Task: estimate the DFT-r2SCAN result for Mg3HgZnSe5 (space group R3m, rhombohedral).
Answer: volume 26 Å3/atom